Computed values

| formula | case | theory | remark | thermochemical threshold Eth(0 K) [eV] |
|---|---|---|---|---|
| SiBr2⁺ + H + 2e⁻ channel in electron ionization of gaseous SiHBr2 | - | ωB97M-V//ωB97X-D3(BJ) | not checked against measurements | 11.16 |
| IF5⁺ + F + 2e⁻ channel in electron ionization of gaseous IF6 | - | ωB97M-V//ωB97X-D3(BJ) | not checked against measurements | 13.65 |
| the gas-phase dissociative electron attachment e⁻ + NbEtF4 → NbEtF3⁻ + F | - | r2SCAN-D4//ωB97X-D3(BJ) | not checked against measurements; a ground state's spin is unsure | 4.78 |
| process CF3Br(g) + e⁻ → CF2Br(g) + F⁺(g) + 2e⁻ | - | r2SCAN-D4//ωB97X-D3(BJ) | - | 22.58 |
| gas-phase dissociative ionization e⁻ + SbH2(NMe2) → SbH(NMe2)⁺ + H + 2 e⁻ | - | r2SCAN-D4//ωB97X-D3(BJ) | not checked against measurements | 9.31 |
| the gas-phase dissociative electron attachment e⁻ + TiCpMe → TiCp⁻ + CH3 | - | ωB97M-V//ωB97X-D3(BJ) | not checked against measurements; a ground state's spin is unsure | 2.51 |
| gas-phase electron-impact dissociative ionization Ni(CO) + e⁻ → Ni⁺ + CO + 2e⁻ | - | B2GP-PLYP-D3(BJ)//ωB97X-D3(BJ) | not checked against measurements | 10.46 |
| gas-phase dissociative ionization e⁻ + Mg(iPr-amd) → Mg + iPr-amd⁺ (rearranged) + 2 e⁻ | iPr-amd: N,N'-diisopropylacetamidinato | B2GP-PLYP-D3(BJ)//ωB97X-D3(BJ) | not checked against measurements | 8.06 |
| gas-phase dissociative electron attachment e⁻ + AlMe(Me-amd) → AlMe + Me-amd⁻ | Me-amd: N,N'-dimethylacetamidinato | PBE0-D3(BJ)//ωB97X-D3(BJ) | not checked against measurements | 1.86 |
| the gas-phase dissociative ionization e⁻ + SiCl4(NHMe2) → SiCl3(NHMe2)⁺ + Cl + 2 e⁻ | - | B2GP-PLYP-D3(BJ)//ωB97X-D3(BJ) | not checked against measurements | 9.06 |
| gas-phase dissociative electron attachment e⁻ + SiHMeCl → SiHCl + CH3⁻ | - | r2SCAN-D4//ωB97X-D3(BJ) | not checked against measurements | 2.72 |
| gas-phase dissociative ionization e⁻ + MoCl(PMe3) → Mo(PMe3)⁺ + Cl + 2 e⁻ | - | B2GP-PLYP-D3(BJ)//ωB97X-D3(BJ) | not checked against measurements | 9.90 |
| gas-phase dissociative ionization e⁻ + WCp2H2 → WCp2H⁺ + H + 2 e⁻ | - | ωB97M-V//ωB97X-D3(BJ) | not checked against measurements | 8.93 |
| reaction CHClBr(g) + e⁻ → CHBr⁻(g) + Cl(g) | - | ωB97M-V//ωB97X-D3(BJ) | not checked against measurements | 2.23 |
| gas-phase ion-pair formation e⁻ + SiEt(NMe2)2 → SiEt(NMe2)⁺ + NMe2⁻ + e⁻ | - | ωB97M-V//ωB97X-D3(BJ) | not checked against measurements | 9.16 |
| gas-phase dissociative electron attachment e⁻ + Ru(C6H6)(C4H6) → Ru(C6H6)⁻ + 1,3-C4H6 | ligand: butadiene | ωB97M-V//ωB97X-D3(BJ) | not checked against measurements | 3.10 |